Task: estimate the TASK result for V_Si close to the interface between nitrided SiO2 and the polar faces of 4H-SiC (1.3 Å into the 4H-SiC from interface 2, the C face, (000-1), of 4H-SiC against nitrided SiO2, at a site bonded to 2 C + 2 N) (remark: one site in one model; the defect moves or rebonds away from this site; includes a wider rearrangement of the stack; not converged with the cell's size; the same calculation in HSE06 missed its lab check).
Answer: (+2/0) charge transition level above the VBM of 4H-SiC 1.18 eV

Q: What does PBEsol on rescaled r2SCAN geometries give for the I–vacancy complex in Pt in Fm-3m (I next to 12 Pt) (remark: not checked against measurements; run without spin, though r2SCAN would give the crystal moments; the small cell strains the interstitial, raising its energy)?
A: The interstitial I–vacancy binding energy without zero-point correction (positive = attractive) is 6.45 eV and the Eb(I–vacancy) for interstitial I (positive = bound, incl. r²SCAN ZPE) is 6.47 eV.